Calculated properties

Crystal; Case; Theory; Remark; Result
LaTe/AlN (000-1) contact; -; r2SCAN meta-GGA; -; specific interface energy γi 1.73 J/m²
B incorporated on Ga or In sites at the In₀.₅Ga₀.₅As/InP(001) heterojunction interface; 0.72×10¹⁴ per cm²; r2SCAN meta-GGA; -; "E(solute at interface) − E(solute in bulk InP) -0.10 eV; E(solute at interface) − E(solute in bulk In₀.₅Ga₀.₅As) -0.29 eV; band offset shift (In₀.₅Ga₀.₅As − InP) 0.00 eV"
Pt (111) on top of rutile-structured SiO₂ (110); -; r²SCAN+rVV10; this method failed a lab check: a work of adhesion's change between two substrates; "W_sep 0.91 J/m²; work of adhesion (limited to the metal's work of cohesion) 0.91 J/m²; Young's contact angle 124 degrees"
CaTe (100) with a cubic GeTe (100) overlayer; -; r²SCAN+rVV10; -; "W_sep 0.39 J/m²; shortest nearest-neighbor distance across the interface 2.92 Å; interfacial dipole 0.35 eV"